Calculated properties

hydroxylated (101) surface of α-cristobalite SiO2, 4.9 OH nm⁻², all single silanols, reaction O-GaEt2* + O3 → O-GaEt(CH2CH2-OOOH)* (oxidant's insertion; following O-H* + GaEt3 → O-GaEt2* + C2H6; the grafted Ga is bonded to one O and one OH of the surface), 1.63 nm² cell by r2SCAN+rVV10 => d(C–O) at the TS (bond formed) 3.40 Å, d(H–O) at the TS (bond formed) 1.24 Å, d(C–H) at the TS (bond cleaved) 1.30 Å, lower bound on the imaginary frequency of the transition state 771 cm^-1